{"compound": "AlAcO3", "space_group": "Pm-3m", "system": "face: (1 1 0)", "method": "a search for surface states (r²SCAN)", "calculated surface band gap [eV]": 3.94}